We ran OFR2 on the Ge_Si defect in calcium silicon nitride (I-42d, tetragonal) (1 in 16) (remark: doubtful: it includes the strain energy of another functional's geometry) and found that its substitution energy is 2.35 eV.

When I substituting for Br (site 2 of 2) in Tl2InBiBr6 (R3) (1 in 18) is calculated with DFT-LDA (remark: doubtful: it includes the strain energy of another functional's geometry), the substitution energy is 0.34 eV.

We ran DFT (PBEsol) on the Ca_Nb defect in A15 niobium-tin (1 in 24) and found that its substitution energy is 1.52 eV.

When the Mg_Ca defect in Ca2PdCuP2 (P-6m2, hexagonal) (1 in 18) is calculated with optB88-vdW (remark: doubtful: it includes the strain energy of another functional's geometry), the substitution energy is 1.66 eV.

We ran DFT (PBEsol) on W substituting for Sc in Sc4TiN4 (I4/m) (1 in 16) and found that its substitution energy is 2.43 eV.

When the Ni_Cd defect in cadmium indate (I4_1/amd, tetragonal) (1 in 4) is calculated with DFT (PBEsol) (remark: doubtful: the run may have ended in a false, metastable or unconverged electronic or spin state), the substitution energy is 2.27 eV.

We ran MACE-MPA-0 (machine-learned potential) on the Rh_Ir defect in Ca2La2Ir (P2/m, monoclinic) (1 in 6) and found that its substitution energy is 0.08 eV.

When the Lu_Pt defect in L10 CoPt (P4/mmm, tetragonal) (1 in 16) is calculated with r2SCAN meta-GGA, the substitution energy is -0.20 eV.

When the Rh_Co defect in Ir7Co (Fm-3m, cubic) (1 in 4) is calculated with vdW-DF-cx (remark: doubtful: it includes the strain energy of another functional's geometry), the substitution energy is -0.33 eV.

When Si substituting for Ga (site 3 of 4) in In4Ga4P3As5 (P3m1) (1 in 12) is calculated with rev-vdW-DF2 (remark: doubtful: it includes the strain energy of another functional's geometry), the substitution energy is 1.10 eV.

When Ge substituting for In (site 1 of 3) in IrIn6 (P4/mmm) (1 in 24) is calculated with PET-MAD-S 1.6 (machine-learned potential), the substitution energy is 0.30 eV.

When the Se_S defect (site 1 of 3) in tetragonal indium sulfide (1 in 24) is calculated with MACE-MPA-0 (machine-learned potential), the substitution energy is 0.20 eV.

When the Li_Cu defect (site 3 of 4) in ordered Mg0.75Zn0.25Cu2 (Cm, monoclinic) (1 in 24) is calculated with r2SCAN+SOC (remark: doubtful: it includes the strain energy of another functional's geometry), the substitution energy is 0.25 eV.

When the Pt_Ni defect in SrNi2Zn3 (P6/mmm, hexagonal) (1 in 12) is calculated with r2SCAN meta-GGA, the substitution energy is -1.30 eV.

We ran r2SCAN meta-GGA on the Sb_Se defect (site 3 of 4) in HfZr2TaSe8 (P2/m, monoclinic) (1 in 16) (remark: doubtful: it includes the strain energy of another functional's geometry) and found that its substitution energy is 1.80 eV.

When the Cd_Pd defect (next to 7 Ga, 1 Hf and 6 Pd) in HfPd3Ga2 (P-3m1, trigonal) (1 in 18) is calculated with r2SCAN+SOC (remark: doubtful: it includes the strain energy of another functional's geometry), the substitution energy is 1.43 eV.

When the Ga_Ge defect (site 7 of 9) in Sn2Ge9Si (P3m1, trigonal) (1 in 36) is calculated with r2SCAN meta-GGA (remark: doubtful), the substitution energy is -0.07 eV.

When Ta substituting for Nb in ScNbO4 (Pnc2) (1 in 8) is calculated with vdW-DF-cx (remark: doubtful: it includes the strain energy of another functional's geometry), the substitution energy is -0.51 eV.

We ran DFT-LDA on the C_N defect in CsBiN (C2/m, monoclinic) (1 in 8) (remark: doubtful: it includes the strain energy of another functional's geometry) and found that its substitution energy is 0.59 eV.

When the Pb_In defect in AuCu3In (C2/c, monoclinic) (1 in 6) is calculated with DFT (PBEsol), the substitution energy is 0.98 eV.

When the Cd_Al defect (4-fold site) in Sr2Pt4Al3Si (C222, orthorhombic) (1 in 9) is calculated with r2SCAN meta-GGA, the substitution energy is 1.09 eV.

We ran r2SCAN+SOC on the Te_P defect (site 3 of 3) in In5AlP6 (C2, monoclinic) (1 in 18) (remark: doubtful: it includes the strain energy of another functional's geometry) and found that its substitution energy is 1.23 eV.

We ran DFT (PBEsol) on the Sr_La defect in LaNi2In (P6_3/mmc, hexagonal) (1 in 8) (remark: doubtful) and found that its substitution energy is 0.77 eV.

We ran DFT (PBEsol) on the Bi_Se defect in Zn3S2Se (P-4m2, tetragonal) (1 in 8) and found that its substitution energy is 2.82 eV.

When the P_O defect (site 1 of 4) in CaGa4O7 (C2/c, monoclinic) (1 in 14) is calculated with HSE06 hybrid DFT (remark: doubtful: it includes the strain energy of another functional's geometry), the substitution energy is 5.69 eV.

When the S_P defect (9-fold site) in Ca2Ni12P7 (P-6, hexagonal) (1 in 14) is calculated with DFT (PBEsol), the substitution energy is 0.42 eV.

When the Ta_W defect (next to 6 Se) in ordered W0.75Mo0.25S0.5Se1.5 (Cm, monoclinic) (1 in 6) is calculated with r2SCAN+D3(BJ), the substitution energy is -0.69 eV.

When the Zn_Co defect (next to 11 Co and 1 Si) in Co8Si (I4/mmm, tetragonal) (1 in 24) is calculated with GAM (remark: doubtful: it includes the strain energy of another functional's geometry), the substitution energy is 0.33 eV.

We ran DFT-LDA on S substituting for O (next to 2 Ca and 2 Sn) in Ca3Sn2O7 (Cmc21) (1 in 14) (remark: doubtful: it includes the strain energy of another functional's geometry) and found that its substitution energy is 3.60 eV.

We ran DFT (PBEsol) on the In_Sn defect in ZrIrSn (P-62c, hexagonal) (1 in 12) and found that its substitution energy is 0.42 eV.

We ran r2SCAN meta-GGA on the Ge_Nb defect in Cu3Nb2O8 (P-1, triclinic) (1 in 4) (remark: not the ground state) and found that its substitution energy is 5.50 eV.

When the Te_Ga defect in chalcopyrite copper gallium diselenide (1 in 8) is calculated with HSE06 hybrid DFT (remark: doubtful: it includes the strain energy of another functional's geometry), the substitution energy is 3.75 eV.